DFT results

Formula  Space group  Case  Theory  Remark  Result
HfO2: polar orthorhombic HfO2 with 2 Si added, and 2 Hf and 1 O removed, in charge state +2, structure 4fed08  -  -  Ours   (PBEsol)  -  energy from the start -0.18 eV
Mg2NiSi (magnesium nickel silicide)  P6_3/mmc  (11-20) face  PET-MAD, on structures that it relaxed and DFT didn't  on (11−20), nearest to Ni  barrier to splitting adsorbed H2 by a learned potential, which relaxed the structures 0.03 eV; transition-state energy for splitting H2 by a learned potential, which relaxed the structures -0.23 eV; energy of H2's fragments side by side by a learned potential, which relaxed the structures -0.85 eV
TiVN2 (titanium vanadium nitride)  R-3m  treated as non-magnetic  r²SCAN  -  volume 9.0 Å³/atom
Ba-Ni-Cu-Ag compound Ba5NiCuAg3  Cmc2_1  -  r²SCAN  -  volume 34.4 Å³/atom
NaVN2 (sodium vanadium nitride)  R-3m  -  r²SCAN  -  energy of formation -0.74 eV/atom
NaGe2N3  Cc  -  HSE  -  computed band gap 3.03 eV
Ni4Al3Si5  R3m  -  r²SCAN  -  energy of formation -0.51 eV/atom
Cs2W3P3 (cesium tungsten phosphide)  P-6m2  -  GGA-PBE  -  computed band gap 0.00 eV